compound  symmetry  case  functional  remark  result
ordered SrCaSi0.75Ge0.25  I4mm  -  PBEsol  -  formation energy -0.47 eV atom⁻¹
In6AlP3As4  Cm  substitutional tin on the arsenic site (site 4 of 4), 1 in 12  PBEsol  -  unit-cell parameter a 6.712 Å; unit-cell parameter b 3.879 Å; lattice constant c 22.88 Å; average distance from the dopant site to its 6 nearest neighbors 2.976 Å; change in average atomic volume 1.107 %
CaBi2S4  R-3m  2D form, 2 layers  PBEsol+D3(BJ)  -  calculated minimum direct band gap 1.290 eV
NbNi2Te2Se  P21/m  -  rVV10  without LO-TO splitting  ω_max(Γ) 255 1/cm
Au4Cu2Zn3  C2/m  -  vdW-DF3-opt1  -  volume 14.8 Å^3/atom
ordered Al0.75Ga0.25Sb0.75As0.25  R3m  -  r2SCAN  -  orientationally averaged effective hole mass (harmonic average) 0.193 m0; Voigt–Reuss–Hill shear modulus 35.50 GPa; E_Hill 88.81 GPa; mixing enthalpy with respect to P-43m Al3GaSb4 and P-43m Al3GaAs4 26.73 meV per atom; Poisson's ratio (Voigt–Reuss–Hill average) 0.251; Vickers hardness HV from an empirical formula 5.361 GPa
Ba2MgGa7  P-4m2  Sn substituting for Mg, 1 in 4  HSE06  -  density of electronic states g(E) within roughly 0.4 eV on either side of the Fermi level 0.233 states/eV per atom
ordered ZrS0.5SeTe0.5  Cm  2D form, 1 layer  r2SCAN+D3(BJ)  -  calculated E_gap 0.18 eV
Ge2ZrF8  C2/m  sheet, 2 layers  vdW-DF2  -  calculated E_gap 4.69 eV
(1 0 0) ordered Cd0.4Zn0.6S0.2Se0.8 surface  C2  13.7 Å film  PBEsol  -  valence band maximum below the vacuum level 5.51 eV
Y4Ga2O  I4/mmm  -  r2SCAN  -  unit-cell parameter a 4.533 Å; lattice constant c 15.72 Å; theoretical density 5.255 g/cm³; nearest-neighbor distance averaged over all atoms 2.608 Å; minimum interatomic distance 2.266 Å
La3RhAl3Sn2  P31m  -  SOGGA  -  density of electronic states g(E) within roughly 0.4 eV on either side of the Fermi level 0.495 states/eV per atom
TaIrRh  P6_3/mmc  -  rMS-RPBEl  -  calculated E_gap 0.00 eV
MgZn2Se2Te  Imm2  (100) surface, 4.1 Å film  HISS  -  conduction band minimum below the vacuum level 2.86 eV
CuHgF5  P-1  substitutional cadmium on the mercury site, 1 in 4  HSE06  doubtful  calculated widest DOS gap near the Fermi level EF 2.142 eV
Sr2CN2ClBr  Cm  substitutional sulfur on the chlorine site, 1 in 6  TASK  -  net spin magnetisation per cell 0.999 Bohr magnetons; maximum local spin moment 0.527 Bohr magnetons
(1 1 0) Y5Zn surface  P4/mmm  7.5 Å film  r2SCAN  -  work function Φ 2.98 eV
ordered ZnAl0.5In0.5NO  Pc  -  HSE06  -  median photon energy of the optical transitions 8.804 eV
Ir5Sn7  I4mm  Bi substituting for Sn (site 1 of 3), 1 in 21  PBEsol  -  density of electronic states g(E) within roughly 0.4 eV on either side of the Fermi level 0.365 states/eV per atom
Ba3UAgS6  R-3c  -  PBEsol  -  calculated widest DOS gap near the Fermi level EF 0.870 eV; calculated highest occupied to lowest unoccupied eigenvalue gap 0.492 eV
MnIrPt2  P4/mmm  neutral antisite manganese on the iridium sublattice, 32-atom cell, from the pure elements  HSE06  doubtful: it includes the strain energy of another functional's geometry  formation energy -1.09 eV
(0 1 0) Ca2PbSnO6 surface  P2_1/c  5.8 Å film  HSE06  -  conduction band minimum below the vacuum level 3.87 eV
X2-Sc2SiO5  -  neutral helium at an interstitial site, 32-atom cell, from the pure elements  HSE06  doubtful: it includes the strain energy of another functional's geometry  formation energy 0.77 eV
(1 0 0) LaNiCuAl2 surface  P4/nmm  8.4 Å film  optB86b-vdW  -  density of electronic states g(E) within roughly 0.2 eV on either side of the Fermi level 0.723 states/eV per atom
(10-10) MgNi4Ga3 surface  R-3m  4.7 Å film  LDA  doubtful: the cells may differ in a second way, such as a distortion that only some of them made, so their differences needn't come from the stated change  density of electronic states g(E) within roughly 0.2 eV on either side of the Fermi level 0.610 states/eV per atom
Ti2NbPd8  C2/m  -  mBEEF  -  density of electronic states g(E) within roughly 0.4 eV on either side of the Fermi level 0.530 states/eV per atom
In2Ge2O7  Fd-3m  substitutional calcium on the indium site, 1 in 8  DD-r2SCANH  doubtful: the run may have ended in a false, metastable or unconverged electronic or spin state  maximum local spin moment 0.135 Bohr magnetons
Pd2SbTe3  P-3  substitutional niobium on the antimony site, 1 in 6  LAK  doubtful: it includes the strain energy of another functional's geometry  substitutional energy 1.13 eV
Ca3NbN3  Cmcm  substitutional carbon on the nitrogen site (6-fold site), 1 in 12  LDA  doubtful  net spin magnetisation per cell 0.332 Bohr magnetons; maximum local spin moment 0.131 Bohr magnetons
(11-20) ordered LiMg0.5Zn0.5N surface  R3m  6.9 Å film  HSE06  -  valence band maximum below the vacuum level 3.80 eV
Co3Te4  R-3m  neutral Co interstitial, 28-atom cell  rVV10  -  largest host-atom relaxation distance 0.090 Å
Cr2NiB2  Immm  (100) surface, 10.6 Å film  PBEsol  -  γ_surf 4.16 J/m²